r²SCAN predicts that Zr2RuGa3 in P63/mmc has an average atomic basin volume of zirconium from Bader analysis of 15.6 Å^3, an average atomic basin volume of ruthenium from Bader analysis of 20.7 Å^3 and an average atomic basin volume of gallium from Bader analysis of 16.0 Å^3.